## [SnCl$_{3}$(H$_{2}$O)$_{3}$]⁺ in aqueous solution, distorted octahedral, S = 0
B3LYP-D4/C-PCM with no outer waters results
d(O–H) of the most positively charged hydrogen: 0.976 Å
ZPE: 207.9 kJ mol⁻¹
ligancy of Sn: 6

## [Cr(HO$_{2}$)(H$_{2}$O)$_{5}$]²⁺(aq), octahedral, quartet, ligand bound by 1 O, protonated at O; ligand, in any protonation state: peroxide
B3LYP-D4/C-PCM with no outer waters results
d(O–H) of the most positively charged hydrogen: 0.973 Å
ZPE: 377.6 kJ mol⁻¹
ligancy of Cr: 6

## aqueous [CrF4(H2O)2]⁻, octahedral, quartet
B3LYP-D4/C-PCM with no outer waters results
d(O–H) of the most positively charged hydrogen: 0.972 Å
ZPE: 149.7 kJ mol⁻¹
ligancy of Cr: 6

## [Co(C$_{2}$H$_{7}$O$_{7}$P$_{2}$)(H$_{2}$O)$_{4}$]⁺ in aqueous solution, octahedral, quartet, ligand bound by 2 phosphoryl O, protonated at alcohol O and phosphoryl O ×3; ligand, in any protonation state: 1-hydroxyethane-1,1-diphosphonate
B3LYP-D4/C-PCM with no outer waters results
d(O–H) of the most positively charged hydrogen: 0.976 Å
ZPE: 572.1 kJ mol⁻¹
ligancy of Co: 6

## [Ga(OH)$_{2}$(H$_{2}$O)$_{4}$]⁺ in aqueous solution, octahedral structure, 2S + 1 = 1
B3LYP-D4/C-PCM with no outer waters results
d(O–H) of the most positively charged hydrogen: 0.972 Å
ZPE: 327.6 kJ mol⁻¹
ligancy of Ga: 6

## [Ga(S$_{2}$O$_{3}$)(H$_{2}$O)$_{5}$]⁺ in aqueous solution, octahedral, singlet, ligand bound by 1 S; ligand, in any protonation state: thiosulfate
B3LYP-D4/C-PCM with no outer waters results
d(O–H) of the most positively charged hydrogen: 0.974 Å
ZPE: 375.4 kJ mol⁻¹
ligancy of Ga: 6

## [Cu(H$_{2}$NSO$_{3}$)(H$_{2}$O)$_{5}$]⁺ in aqueous solution, octahedral, doublet, ligand bound by 1 amide N; ligand, in any protonation state: sulfamate
B3LYP-D4/C-PCM with no outer waters results
d(O–H) of the most positively charged hydrogen: 0.973 Å
ZPE: 435.1 kJ mol⁻¹
ligancy of Cu: 6

## [CeF4(OH)(H2O)]²⁻ dianion in the aqueous phase, S = 1/2 state in an octahedral environment
B3LYP-D4/C-PCM with no outer waters results
d(O–H) of the most positively charged hydrogen: 0.970 Å
ZPE: 97.7 kJ mol⁻¹
ligancy of Ce: 6